DFT results

[RPBE//rev-vdW-DF2] Ni(iPr-amd)2 adsorbed on Ni/Si-terminated NiSi(010) (axes b < a < c), iPr-amd: N,N'-diisopropylacetamidinate (remark: the same calculation in rev-vdW-DF2 missed its lab check; the surface itself rearranges; may include a sideways shift of the top layer, which this method favours): formation energy taking Ni(s), CH4(g), NH3(g) and H2(g) as the reference states = 17.76 eV
[HISS] interstitial O near the interfaces of the HfO2/SiO2 stack on Si(110), 7.1 Å into the Si from interface 1, the upper (110) face of Si against SiO2, bonded to 2 Si at charge 0, Fermi level at the VBM of Si, against O2 molecules (remark: one site in one model; not checked against measurements): E_f (q = 0) = -2.95 eV
[r²SCAN+rVV10//rev-vdW-DF2] CCHCH2CHCCHCHCO_ads on platinum (111) (remark: the same calculation in rev-vdW-DF2 missed its lab check): formation energy taking CH4(g), H2O(g) and H2(g) as reference states = 8.29 eV
[r²SCAN] self-trapped holes (a peroxide at charge +2) in amorphous In-Ga oxide (In:Ga = 1:5), on atoms within a few Å of an O site at the top of the valence band, originally bonded to Ga at 1.77 Å, Ga at 1.78 Å, Fermi level at the conduction band minimum, against the perfect film (remark: a learned potential made the glass; not checked against measurements, and a related check on crystals missed; a single hole may be bound too weakly; one site in one model): E_f (q = +1) = 1.87 eV
[HISS] arsenic vacancy near the interface between HfO2 and Ga-terminated GaAs(001), 7.6 Å into the GaAs from interface 1, the upper cation-terminated (001) face of GaAs against HfO2, at a site bonded to 4 Ga, Fermi level at the VBM of GaAs, against grey As (remark: one site in one model; the defect moves or rebonds away from this site; not checked against measurements): E_f (q = -3) = 7.54 eV
[r²SCAN] interstitial B atom in the vicinity of the SiO2/Si3N4 interface, 1.1 Å into the amorphous Si3N4 from interface 2, bonded to 1 N + 2 O at charge +3, bonded to 1 N + 1 O + 1 Si at charge -1, Fermi level at the VBM of amorphous Si3N4, against α-rhombohedral B (remark: one site in one model; includes a wider rearrangement of the stack; not converged with the cell's size; not checked against measurements): E_f (q = -1) = 3.37 eV
[HSE] interstitial oxygen near the interface between amorphous SiO2 and amorphous InGaZnO4 in model 2, 1.9 Å into a-SiO2 from interface 2, q = +1: 1 O neighbors, q = -2: 1 In + 1 Si neighbors, EF = E_VBM(a-InGaZnO4), O2 molecule reference (remark: one site in one model; not checked against measurements): E_f (q = +1) = 0.03 eV, E_f (q = 0) = 1.43 eV
[r²SCAN+rVV10//rev-vdW-DF2] Al(CH3)2Cp adsorbed on Al/Ru-terminated RuAl(110) (remark: the same calculation in rev-vdW-DF2 missed its lab check; an adsorbate's ring lies on the surface, and has nearly left its metal; some starts fell apart, so it may be short-lived; the slab's lower magnetic state isn't used): formation energy (against Al(CH3)2Cp(g)) = -3.42 eV, formation energy w.r.t. Al(s) + CH4(g) + H2(g) = 4.46 eV
[optB88-vdW//rev-vdW-DF2] AlH(CH3) adsorbed on Al/Ni-terminated NiAl(110) precovered with 22.4 Ni per nm², 0.94 nm² cell (remark: the same calculation in rev-vdW-DF2 missed its lab check on clean surfaces; an adsorbed state may be short-lived): reaction energy for formation from Al(s) and CH4(g) = -1.36 eV, ΔΔE_ads vs. clean surface (positive = weaker binding) = -0.82 eV
[HSE06 (relaxed in HSE06)] fluorine incorporated in place of oxygen in an amorphous Ga-Zn-O network (Ga-to-Zn ratio of 1 to 2), threefold O site in the pristine host with Ga at 1.77 Å and Zn at 1.90 and 1.96 Å, EF = EC, ½F2 and ½O2 as references (remark: a learned potential made the glass; not checked against measurements; one site in one model): E_f (q = +1) = -0.48 eV
[DD-PBE0] Cl_i in a-In-Ga-Zn-O (In:Ga:Zn = 2:1:1), site where the -1 charge state is a chloride anion, Cl coordinated to one Zn at 2.30 Å and two In at 2.74 and 2.85 Å, EF at the conduction band edge, with respect to 1/2 Cl2 (remark: a learned potential made the glass; not checked against measurements; one site in one model; includes a lasting rearrangement of the glass): E_f (q = -1) = -1.70 eV
[rev-vdW-DF2] CCCH2CH2CH(O)CO_ads on iridium (100) (remark: this method missed its lab check): formation energy taking CH4(g), H2O(g) and H2(g) as reference states = 5.59 eV
[HSE06 (relaxed in HSE06)] one F atom replacing one O atom in amorphous In-Ga-Zn oxide (In:Ga:Zn atomic ratio 5:1:6), O site originally coordinated by Ga (1.87 Å) and three Zn (2.02, 2.10, 2.14 Å), EF at the CBM, referenced to ½F2 and ½O2 (remark: a learned potential made the glass; not checked against measurements; one site in one model; may include the glass's own relaxation; includes a lasting rearrangement of the glass): E_f (q = +1) = -1.54 eV
[r²SCAN] oxygen interstitial close to the amorphous Al2O3/amorphous SiO2 interface, located 2.7 Å from interface 1 within a-Al2O3, at q = 0 bonded to 1 Al + 1 Si, at q = -2 bonded to 3 Al, EF at the amorphous Al2O3 VBM, vs molecular O2 (remark: one site in one model; its depth differs with its charge; not checked against measurements): E_f (q = -1) = 2.13 eV
[r²SCAN+rVV10//rev-vdW-DF2] H_ad on the Si-terminated TaSi2(10-12) slab already carrying 6.5 I adatoms per nm², 1.53 nm² of surface per periodic cell (remark: the same calculation in rev-vdW-DF2 missed its lab check on clean surfaces; the surface itself rearranges; the search may have missed a lower arrangement of the layer): formation energy with H2(g) as the reference state = -0.02 eV, ΔΔE_ads vs. clean surface (positive = weaker binding) = 0.44 eV
[HSE] interstitial H near the interfaces of the ZrO2/SiO2 stack on Si(001), 1.4 Å into the amorphous ZrO2 from interface 3, the second interface of SiO2 with ZrO2, bonded to 1 O at charge +1, bonded to 2 Zr at charge -1, Fermi level at the VBM of Si, against H2 molecules (remark: one site in one model; not converged with the cell's size; not checked against measurements): E_f (q = -1) = 0.62 eV
[r²SCAN] oxygen interstitial close to the amorphous HfO2/amorphous In3GaZn2O8 interface, 4.3 Å into the amorphous In3GaZn2O8 from interface 2, bonded to 1 In + 2 O at charge +2, bonded to 3 In + 1 Zn at charge -2, Fermi level at the VBM of amorphous In3GaZn2O8, against O2 molecules (remark: one site in one model; not checked against measurements): E_f (q = 0) = 1.00 eV
[r²SCAN+rVV10//rev-vdW-DF2] CH3CH2O on Mo(110) in the presence of preadsorbed EtCp (2.3 ligands/nm²), 1.75 nm² of surface per periodic cell (remark: the same calculation in rev-vdW-DF2 missed its lab check on clean surfaces): formation energy taking CH4(g), H2O(g) and H2(g) as reference states = 0.23 eV
[r²SCAN+rVV10] interstitial H atom close to the interface of amorphous HfO2 with single-layer MoS2, 0.4 Å into the monolayer MoS2 from interface 2, bonded to 1 O at charge +1, bonded to 1 S at charge -1, Fermi level at the VBM of monolayer MoS2, against H2 molecules (remark: one site in one model; not checked against measurements): E_f (q = +1) = -2.28 eV, E_f (q = 0) = 1.54 eV, E_f (q = -1) = 2.99 eV
[HISS] oxygen interstitial close to the amorphous HfO2/amorphous InGa3Zn2O8 interface, 2.5 Å into the amorphous HfO2 from interface 1, bonded to 2 Hf + 1 O at charge +2, bonded to 3 Hf + 1 Zn at charge -2, Fermi level at the VBM of amorphous InGa3Zn2O8, against O2 molecules (remark: one site in one model; its depth differs with its charge; not checked against measurements): E_f (q = +2) = -2.59 eV
[HISS] interstitial C near the interface of SiO2 on 4H-SiC(11-20), 0.7 Å into the amorphous SiO2 from interface 2, bonded to 1 C + 1 O at charge +2, bonded to 1 O + 2 Si at charge -2, Fermi level at the VBM of 4H-SiC, against graphite (remark: one site in one model; not checked against measurements): E_f (q = +2) = -1.03 eV
[HISS] O_i in a-In-Ga-Zn-O (In:Ga:Zn = 1:2:1), at a site where it rests at charge 0 as a peroxide ion, with O bonded to Ga at 1.87 Å, Zn at 2.22 Å, and O bonded to Zn at 1.96 Å, In at 2.15 Å, Fermi level at the conduction band minimum, against ½O2 (remark: a learned potential made the glass; not checked against measurements, and a related check on crystals missed; a single hole may be bound too weakly; one site in one model; includes a lasting rearrangement of the glass): E_f (q = -1) = -0.30 eV
[RPBE//rev-vdW-DF2] SiH3SiH2SiH2 adsorbed on Si-terminated Mo3Si(110) precovered with 14.8 F per nm², 1.35 nm² of surface per periodic cell (remark: the same calculation in rev-vdW-DF2 missed its lab check on clean surfaces; the surface itself rearranges; the layer rearranges into a lower form than its reference; the layer has a lower arrangement that the search missed; may include a further rebuilding of the surface): formation energy relative to SiH4(g) and H2(g) = 0.97 eV
[HISS] single indium vacancy near the interface of fully strained In0.5Ga0.5As on (001)-oriented InP, 5.1 Å into the In0.5Ga0.5As from interface 1, at a site bonded to 4 As, Fermi level at the VBM of In0.5Ga0.5As, against tetragonal In (remark: one site in one model; the defect moves or rebonds away from this site; a hybrid's energy for a metal is a doubtful reference; not checked against measurements): E_f (q = +3) = 2.86 eV, E_f (q = +2) = 3.31 eV, E_f (q = 0) = 4.39 eV